Task: estimate the r2SCAN meta-GGA result for TiMo in R-3m, No. 166 (remark: doubtful: it includes the strain energy of another functional's geometry).
Answer: ΔE relative to Cmme 210.4 meV atom⁻¹

Q: What does r2SCAN meta-GGA give for Fe₂Ni in Fd-3m, No. 227 (remark: doubtful: it includes the strain energy of another functional's geometry)?
A: The ΔE relative to Cmme is 250.0 meV atom⁻¹.

Task: estimate the PW91 result for WMo in Cmmm (remark: doubtful: it includes the strain energy of another functional's geometry).
Answer: ΔE relative to Cmme 2.04 meV atom⁻¹